DFT results

crystal; symmetry; method; computed bandgap [eV]
cubic LiNiH₃; Pm-3m; HSE06 hybrid DFT; 0.00